compound & case & theory & result \\
\hline
Si(NH2)F2-N(SiH3)2 (silicon nitride cluster model) + HF2⁻ in water at the first intermediate of Si-N cleavage & 3 further explicit waters, etchant at 1 mol/L, associative path; at this point: adduct & ωB97M-V/SMD//B3LYP-D4 & Si-N WBO (bond to leaving group) 0.71; IAO charge on the central Si atom 1.90 e; IAO atomic charge on the departing N atom -1.33 e \\
fifth transition state in the aqueous cleavage of the Si-N bond of Si(NH2)3-NHSiH3 (a cluster model of silicon nitride) by H3PO4 & 3 further explicit waters, etchant at 1 mol/L, associative path; at this point: Si-N breaks & ωB97M-V/SMD//B3LYP-D4 & Si-N WBO (bond to leaving group) 0.09; IAO charge on the central Si atom 1.81 e; IAO atomic charge on the departing N atom -1.01 e \\
first transition state in the aqueous cleavage of the Si-N bond of SiH-NH at a corner of the cage Si4(NH)6, whose other corners bear H (a cluster model of silicon nitride) by OH⁻ & 3 further explicit waters, etchant at 1 mol/L, associative path; at this point: Si-O forms & ωB97M-V/SMD//B3LYP-D4 & Si-N WBO (bond to leaving group) 0.70; IAO charge on the central Si atom 1.43 e; IAO atomic charge on the departing N atom -1.20 e; Wiberg bond order of the Si–O bond being formed 0.18 \\
second intermediate species in Si–N bond rupture via HF attack on Si(NHSiH3)(OH)2-NHSiH3 (a molecular model of silicon nitride) in water & 3 further explicit waters, etchant at 1 mol/L, associative path; at this point: adduct & ωB97M-V/SMD//B3LYP-D4 & Si-N WBO (bond to leaving group) 0.39; IAO charge on the central Si atom 1.84 e; IAO atomic charge on the departing N atom -0.94 e; Si–F Wiberg index for the newly created bond 0.49 \\